Computed values

β-gallium sesquioxide, pair made of a native O interstitial and a substitutional Zr impurity at the Ga site, charge +1, on the Ga site with 6 O at 1.94 to 2.07 Å and the O site with 3 Ga at 1.84 to 1.94 Å, atom: Zr with 7 O at 2.04 to 2.21 Å, part of the defect
functional: HSE06 ΔSCF on r²SCAN geometries
remark: such values missed their lab check, which had only other elements
Zr 3d XPS chemical shift vs. Zr on the Ga site (q = +1): -0.04 eV

hydroxylated α-Al2O3(1-102) (4.1 terminal OH/nm², 4.1 bridging OH/nm²), F atom (bonded to Al of the surface; accepting 2 H bonds from O) of reacted HF (split into F (on Al) and H (on O)), adsorbate coverage of 0.82 per nm²
functional: r²SCAN ΔSCF on r²SCAN+rVV10 geometries
remark: not checked against measurements; other products may be lower
F 1s core-electron binding energy shift (ΔCEBE) relative to F bound to H in an isolated HF molecule: -4.44 eV
initial-state contribution to the F 1s core-level shift relative to F bonded to H in gas-phase HF: -1.61 eV
final-state effect on the F 1s core-electron binding energy shift from F bonded to H in gaseous HF: -2.83 eV

a-In-Zn-O (cation ratio In:Zn = 2:1), Zn atom (bonded to 4 O at 1.91 to 2.03 Å), defect-free, melt-quenched sample 6
functional: r2SCAN
remark: such values missed their lab check; a learned potential made the glass; the sign means little, as η is near 1
⁶⁷Zn NQCC (C_Q): -17.1 MHz
η (EFG): 0.99

baddeleyite (zirconium(IV) oxide), substitutional In impurity at the Zr site, charge 0, spin 1/2, about C1 symmetry, nucleus: Zr with 7 O at 2.06 to 2.28 Å, 2.13 Å from the atom with the most spin
functional: HSE06
remark: a lower, rearranged state exists
⁹¹Zr quadrupole coupling constant C_Q: -20.4 MHz
quadrupole asymmetry parameter: 0.88
N↑ − N↓ in the atom's Voronoi cell: -0.008 electrons
spin-up minus spin-down s occupation in the atom's PAW sphere: -0.002 electrons
p contribution to the site's PAW-sphere spin magnetisation: -0.001 electrons
d-projected spin magnetization within the atom's PAW sphere: -0.007 electrons

splitting of surface-bound MoO2Br into surface-bound MoOBr and one oxygen adatom on the molybdenum/silicon-terminated (110) face of tetragonal MoSi2
functional: harmonic transition-state theory on RPBE//rev-vdW-DF2
remark: only an estimate, as no saddle converged
log10(k_f/s⁻¹) at 200 °C: 7.7
log10(k_f/s⁻¹) at 300 °C: 8.5
log10(k_f/s⁻¹) at 400 °C: 9.0
log10 of the site-normalized backward rate constant in s⁻¹ at unit coverages, 300 °C: 7.0

a-In-Ga-O (cation ratio In:Ga = 1:2), O atom (of a hydroxyl; neighbours In at 2.16 Å (which has 6 O), In at 2.20 Å (5 O), Ga at 2.26 Å (6 O); H at 0.989 Å; 0.99 Å from the defect) at interstitial H (charge +1; as a hydroxyl; nearest metals Ga at 2.3 Å, In at 2.5 Å, In at 2.5 Å, Ga at 2.7 Å and Ga at 2.9 Å), 1 eV broadening applied, energy calibrant: measured ZnO peak
functional: LAK with a full core hole on r²SCAN geometries
remark: such values missed their lab check; a learned potential made the glass
oxygen K-edge XAS onset (0.25 Mb cross-section threshold): 533.31 eV
centre of gravity of the oxygen K-edge X-ray absorption spectrum over 528–548 eV: 539.38 eV
energy of the 1st of 2 peaks in the oxygen K-edge X-ray absorption spectrum: 537.4 eV
O K-edge absorption peak energy (2nd of 2 peaks): 540.2 eV

polar orthorhombic Hf0.25Zr0.75O2 (space group 29) with cation-site Ca at 3.12% and compensating O vacancies on 1.56% of the O sublattice, 0 GPa, one Zr24Hf7CaO63 quasirandom supercell, spatially uniform +P to −P switching, tetragonal pathway
functional: HSE06 on r²SCAN+rVV10 geometries
remark: not checked against measurements
ferroelectric switching barrier: 36.6 meV per formula unit

CF2O(a) → CFO(a) + F(a) on the Rh(100) facet
functional: r²SCAN+rVV10//rev-vdW-DF2
remark: the same calculation in rev-vdW-DF2 missed its lab check
activation energy from the adsorbed reactant: 0.14 eV
transition-state level on the energy profile, with the gas-phase reactant as zero: -0.97 eV

tetragonal P4mm PbZr0.5Ti0.5O3(001) ferroelectric capacitor with Pd(001) electrodes under short-circuit boundary conditions, cation-plane thickness 17, (Zr,Ti)O2 terminations, ordered Zr-Ti alloy, fcc palladium electrodes strained to the film, idealized abrupt single-domain model
functional: PBEsol on r²SCAN+rVV10 geometries
remark: not checked against measurements; sensitive to spin
out-of-plane electric field E_film (negative if opposed to the polarization P): -3.2 MV/cm

non-polar orthorhombic (Pbcn) HfO2 with Sc on 6.25% of the cation sites and H on 3.12% of the anion sites, stress-free, one quasi-random Hf30Sc2O62H2 cell
functional: r²SCAN+rVV10
effective CN of Sc: 5.8
average length of bonds to Sc: 2.096 Å
effective CN of Hf: 5.8
average length of bonds to Hf: 2.078 Å
effective CN of O: 2.9
average length of bonds to O: 2.077 Å

amorphous-phase GeS2, one Kr atom, deepest energy well in a single cell, centered 3.7 Å from the closest atom of the undisturbed matrix, with a closest contact of 3.71 Å between Kr and S
functional: r²SCAN on r²SCAN+rVV10 geometries
remark: not checked against measurements; a learned potential made the glass
dissolution energy (referenced to the free gas, negative if favorable): -0.11 eV

amorphous Ga-Zn oxide (Ga:Zn = 2:1), O atom (neighbours Ga at 1.81 Å (which has 4 O), Ga at 1.92 Å (4 O), Zn at 2.05 Å (3 O); 2.45 Å from the defect) at interstitial H (charge -1; as H on metal; nearest metals Zn at 1.6 Å, Ga at 1.9 Å, Ga at 2.9 Å, Ga at 2.9 Å and Ga at 3.0 Å)
functional: r2SCAN
remark: such values missed their lab check; a learned potential made the glass; usually not the lowest form at this charge
C_Q(¹⁷O): -4.04 MHz
η (EFG): 0.82

O monovacancy near the interface of Al2O3-capped, As-terminated GaAs(001), 4.7 Å deep in a-Al2O3 from interface 1 (top As-terminated (001) surface of GaAs), 2-fold Al-coordinated site
functional: HSE06
remark: one site in one model
net spin magnetic moment in charge state +1: 1 μB
smallest Al-Al interatomic distance across the vacant site (charge state +1): 4.56 Å
largest atomic Hirshfeld spin population, on Al, charge state +1: 0.60 μB

hexagonal La2O3 (space group P-3m1), Y on La's site next to interstitial O, charge +2, on the O site with 4 La at 2.37 to 2.45 Å
functional: r2SCAN
remark: such values missed their lab check
initial-state O 1s BE shift vs. the perfect crystal (avg. of 2 atoms, 1.4 Å from defect center): 2.69 eV
initial-state shift in O 1s core-electron binding energy (ΔCEBE) from its perfect-crystal value, for a single atom 2.7 Å from the defect center: 0.31 eV
initial-state O 1s BE shift vs. the perfect crystal (avg. of 2 atoms, 2.8 Å from defect center): 2.88 eV
initial-state O 1s BE shift vs. the perfect crystal (avg. of 2 atoms, 3.2 Å from defect center): 0.23 eV
initial-state O 1s ΔBE referenced to the defect-free host (1 atom, distance to defect center 3.5 Å, algebraic minimum over 2 nonequivalent sites at that distance): 0.31 eV
initial-state O 1s core-level binding energy shift relative to the pristine crystal for an atom 3.5 Å from the defect center (higher value of 2 inequivalent site types at that distance): 0.38 eV

zinc-blende GaP (space group F-43m), Cd on Ga's site next to a vacancy of P, charge +1, spin 1/2, about Cs symmetry, nucleus: Cd with 3 P at 2.49 Å, part of the defect, 3.96 Å from the atom with the most spin
functional: r²SCAN on HSE06 geometries
remark: this charge is never the stable one
N↑ − N↓ in the atom's Voronoi cell: 0.120 electrons

initially adsorbate-free Si(111)-(2×2) with adatoms and rest atoms, bearing 2.0 adsorbed HCl per nm², cell area 1.53 nm²
functional: rev-vdW-DF2//r²SCAN+rVV10
remark: a rebuilt layer, which a real surface needn't reach; r2SCAN+rVV10 missed its lab check on level shifts
change in the vacuum level from the unmodified surface, with potentials aligned deep in the slab: 0.26 eV

gaseous SiH2(OEt), name: ethoxodihydridosilicon
functional: G0W0@ωB97X-D3(BJ)//ωB97X-D3(BJ)
remark: not checked against measurements
ionization energy of occupied level 13, counted from the highest, degenerate levels grouped: 20.9 eV
ionization energy of occupied level 14, counted from the highest, degenerate levels grouped: 24.5 eV
ionization energy of occupied level 15, counted from the highest, degenerate levels grouped: 31.3 eV

bixbyite In2O3 (space group Ia-3), Au on In's site, charge +1, spin 1/2, on the In site with 6 O at a mean 2.18 Å, about Ci symmetry, nucleus: In with 6 O at 2.13 to 2.23 Å, 3.87 Å from the atom with the most spin, mean of 2 alike
functional: HSE06
remark: this charge is never the stable one; the sign means little, as η is near 1
quadrupolar coupling constant C_Q of ¹¹⁵In: -108 MHz
quadrupole asymmetry parameter: 0.94

α-cristobalite SiO2(101) with 4.9 single silanols per nm², reaction O-H* + SiMe4 → O-SiMe3* + CH4 (first ligand exchange), 1.63 nm² cell
functional: RPBE//r²SCAN+rVV10
remark: r2SCAN+rVV10 missed its lab check on barriers
intrinsic activation energy (adsorbed state to transition state): 2.07 eV
E(TS) − E(separated reactants): 2.30 eV
ΔE‡_rev (adsorbed products → TS): 3.20 eV
effective barrier with desorption included (largest climb from any state to a later one along the reaction path): 2.30 eV

Si–Ge oxidation by HO2⁻(aq) in SiGe modeled as the Si(GeH3)(OH)2-GeH3 cluster, 2 extra explicit H2O, [etchant] = 1 M, multistep oxidation pathway
functional: r²SCAN-D4/SMD//B3LYP-D4
remark: this method missed its lab check; rough, as its top isn't a saddle; ωB97M-V's barriers for Ge and SiGe are far above those from measured etch rates
overall free-energy barrier ΔG‡ (25 °C, largest climb from the reactants or any earlier minimum): 37.0 kJ mol⁻¹
log10 of the per-bond transition state theory rate in s⁻¹ at 25 °C in 1 M etchant: 6.3

a shorted capacitor of tetragonal (P4mm) PbTiO3 (001) on SrO-ended SrRuO3(001) and under Pt(001), 17 cation planes thick, ending in TiO2, cubic perovskite SrRuO3 and fcc Pt strained to fit the film, abrupt single-domain model, polarized away from the top interface
functional: r²SCAN+rVV10
remark: the same calculation in HSE06 missed its lab check; carriers spilled into the film in r2SCAN+rVV10, so barriers and fields reflect a pinned band edge, not the interface
conduction-band offset from the electrode Fermi level (P away from the interface): 0.68 eV
n-type Schottky barrier with polarisation pointing towards the interface: -0.38 eV
hole Schottky barrier height with polarization pointing away from the interface: 1.30 eV
p-type Schottky barrier with polarisation pointing towards the interface: 2.37 eV

Si2CN4 (silicon carbodiimide nitride) (space group Aea2), Cr in an interstitial position
functional: DD-RSH-CAM
remark: a lower state may be missing; a charge may not be stable; a further charge may be stable; the carriers may be the host's own; this method missed its lab check
max. stable charge state q: 3 e

O interstitial in amorphous In-Zn-O (In:Zn = 1:1), charge -2, as an oxide ion, with O bonded to Zn at 1.95 Å, In at 2.11 Å, In at 2.19 Å
functional: r2SCAN
remark: a learned potential made the glass
largest harmonic vibrational wavenumber with only the defect atoms free to move: 515 cm-1
atoms-in-molecules (AIM) charge on that oxygen atom: -1.30 e

aqueous oxidation of the Si-P bond of SiH2(OH)-PH2 (a cluster model of phosphorus-doped silicon) by H2O2 with NH3, microsolvated by 3 additional waters, 1 M etchant with its components preassociated, oxidation via a stepwise route
functional: PBE0-D3(BJ)/SMD//B3LYP-D4
remark: this method missed its lab check
overall free-energy barrier ΔG‡ (25 °C, largest climb from the reactants or any earlier minimum): 51.8 kJ mol⁻¹
log10 of the pseudo-first-order Eyring rate constant per bond in s⁻¹ at 25 °C and 1 mol/L preassociated etchant: 3.7

interfacial Ta at coincident Ru(0001)/w-AlN(000-1) (N-terminated), solute occupying the most open Ru site, one per 0.76 nm², surface cells matched 4:3, rotated by 30°, AlN strained 0.5% and 0.5%
functional: r2SCAN
remark: not checked against measurements; an idealized interface, with no sites tried inside the AlN
segregation energy relative to a substitutional site in bulk Ru (negative = favorable segregation): -1.47 eV

polar orthorhombic Hf0.5Zr0.5O2 (space group 29) with cation-site Lu at 6.25% and compensating O vacancies on 1.56% of the O sublattice, epitaxially strained to the (111) plane of the polar phase at +2% biaxial strain, in its own lowest-energy orientation, single Hf15Zr15Lu2O63 SQS
functional: r²SCAN+rVV10
effective CN of Lu: 6.3
average length of bonds to Lu: 2.230 Å
effective CN of Hf: 6.6
average length of bonds to Hf: 2.141 Å
effective CN of Zr: 6.5
average length of bonds to Zr: 2.149 Å

cubic diamond (carbon), pair made of a substitutional Sn impurity and a substitutional Mg impurity, charge 0, atom: Sn with 6 C at 1.97 to 2.32 Å and 1 Mg at 2.26 Å, part of the defect
functional: PBEsol ΔSCF on r²SCAN geometries
remark: such values missed their lab check, which had only other elements; one k-point can split like atoms by about 0.3 eV
Sn 3d XPS chemical shift vs. Sn on the C site (q = 0): -0.15 eV

rock-salt lead monosulfide, Cl in an interstitial position
functional: r²SCAN+rVV10 with HSE06 band edges
remark: a lower state may be missing; the guest may have taken a host atom's site; spin-orbit coupling matters here, and is left out; this method missed its lab check
(−1/+1) thermodynamic transition level above the valence band edge: 0.49 eV
(−1/+1) thermodynamic transition level below the conduction band edge: 0.32 eV

wurtzite AlN (space group P63mc), Ca on Al's site next to Si on Al's site, in its lowest form at each charge
functional: HSE06
remark: the spin is unsure; the pair may not be bound; not checked against measurements
ε(+2/+1) − E_VBM at ΔV/V = -1.5% (hydrostatic): 0.029 eV
ε(+2/+1) − E_VBM at ΔV/V = +1.5% (hydrostatic): 0.055 eV
thermodynamic transition level ε(+2/+1) relative to the valence band maximum under -2% biaxial strain in the (001) plane: 0.215 eV
CTL (+2/+1) from the valence band edge at -1% strain, [100] uniaxial loading, most favourable orientation: 0.079 eV
CTL (+2/+1) from the valence band edge at +1% strain, [100] uniaxial loading, most favourable orientation: 0.010 eV

reaction Ru(C2H5)Cp(CO)2* → Ru(cyclo[CCHCHCHCH])(C2H5)(CO)2* + H* on Ru(10-15) precovered with 8.9 O per nm², A = 1.69 nm²
functional: RPBE//rev-vdW-DF2
remark: the layer has a lower arrangement that the search missed; the layer rearranges into a higher form than its reference, and a lower one may exist; the search may have missed a lower arrangement of the layer; it binds differently on the clean surface
transition-state energy relative to that on the clean surface, both referenced to the gas phase: 1.14 eV

abstraction Pt(CH3)2(CO)2(g) + NH2(g) → Pt(CH2)(CH3)(CO)2(g) + NH3(g)
functional: r²SCAN-D4//ωB97X-D3(BJ)
remark: the same calculation in ωB97M-V missed its lab check on transition metals' reaction enthalpies
Δ_rH(298 K): -43.0 kJ mol⁻¹

La substituting for Ti in a TiN(001)/monoclinic HfO2(010)/TiN(001) stack carrying 7.5 extra O atoms per nm², in the interfacial atomic layer of the electrode at interface 1, 5 N and 1 O nearest neighbours, areal density 9.4×10¹³ cm⁻²
functional: HSE06
remark: one site in one model; only its sign was checked against measurements
change in the barrier to electrons at the gate electrode (positive when the effective work function goes up): 0.02 eV